Computed values

Task: estimate the r²SCAN with HSE06 band edges result for Au vacancy in BaSr4Au2O8 [I4/mmm].
Answer: transition level above valence band (-1/-2) 1.59 eV, transition level below conduction band (-1/-2) 1.42 eV, transition level above valence band (-2/-3) 2.07 eV and transition level below conduction band (-2/-3) 0.94 eV

Task: estimate the DD-RSH-CAM result for a Zr_In center in monoclinic Sn2InBi3Se8 [C2/m].
Answer: transition level above valence band (+1/0) 0.60 eV and transition level below conduction band (+1/0) 0.00 eV